Computed values

* In4Al2P3As3 (P3m1), Pb substituting for Al (site 1 of 2), 1 in 8: MGGAC (remark: doubtful: the moment doesn't fit the electron count, so bands are partly filled on this k-mesh) calculated widest gap near the Fermi level 0.486 eV, calculated gap between filled and empty levels 0.000 eV
* Rb4Au2O (C2/m), (010) surface, 4.3 Å film: HSE06 electron affinity 0.9 eV
* tetragonal U2W (No. 139), (100) slab, t_film = 8.5 Å: HSE12s density of states within about 0.2 eV of the Fermi level 0.906 states/eV per atom
* orthorhombic MoPd5CuAg (No. 42): EAM (force field) energy of mixing from MoPd5Ag2 and MoPd5Cu2 in the I4/mmm structure 6.673 meV/atom
* Zr4C2PSe (P-6m2): LDA density of states within about 0.4 eV of the Fermi level 0.366 states/eV per atom
* trigonal TiSn4S2Se8 (No. 156), neutral sulfur-on-selenium antisite defect (site 4 of 8), pure-element reservoirs, 45-atom supercell: LDA (remark: doubtful: it includes the strain energy of another functional's geometry) formation energy -0.3 eV
* Al2MoO6 (P42/mnm), Ta substituting for Mo, 1 in 4: HSE06 substitution energy -1.5 eV
* V5Sb4 (I4/m), (110) surface, 6.9 Å film: LDA work function 4.6 eV
* monoclinic GeSi2 (No. 11), (010) slab, slab thickness 7.8 Å, H-passivated: HSE06 distance between the film's outermost nuclei other than H 5.898 Å, shortest distance between two atoms other than H 2.342 Å
* monoclinic Al2Ga4Te3S3 (No. 8): LDA volume 24 Å³/atom
* tetragonal Hf4AlP (No. 97), substitutional zirconium impurity at the hafnium site, site fraction 1/16: r2SCAN substitution energy -0.1 eV
* Cs2RbScF6, (110) film, about 13 Å thick (on the ordered crystal's own axes), with H for the outermost F: HISS+SOC calculated band gap 4.5 eV